DFT-r2SCAN gives P substituting for Al at the Σ5 (310)[001] symmetric tilt grain boundary in CsCl-type RuAl (1.18 solute atoms per nm²) (remark: not checked against measurements) an energy of segregation from the same kind of site in bulk RuAl to the most stable site (negative if bound) of -0.61 eV.